Calculated properties

LAK on r2SCAN geometries gives an O atom (bonded to 1 Ga and 2 Zn; 3.15 Å from the defect) at an O vacancy holding one H (charge +1; as H on metal; the missing O was bonded to 1 In, 1 Ga and 2 Zn; nearest metals Ga at 1.9 Å, Zn at 2.0 Å, In at 2.3 Å, Zn at 2.6 Å and Ga at 3.5 Å) in low-density a-InGaZnO4 model with ρ = 5.53 g·cm⁻³ (remark: such values missed their lab check; a learned potential made the glass) an electric quadrupole coupling constant C_Q of the O-17 nucleus of 4.26 MHz.